DFT results

| compound | system | theory | Al-P Wiberg bond order (bond to the leaving group) | intrinsic atomic orbital charge on the central Al [e] | intrinsic atomic orbital charge on the leaving P [e] | Al-F Wiberg bond order (forming bond) |
|---|---|---|---|---|---|---|
| the second transition state in the aqueous cleavage of the Al-P bond of AlCl2(H2O)-PH2 (a cluster model of AlP) by HF | 3 further explicit waters, etchant at 1 mol/L, a path on which the metal first binds the new group; at this point: Al-F forms and H transfer | ωB97M-V/SMD//B3LYP-D4 | 0.51 | 1.08 | 0.24 | 0.12 |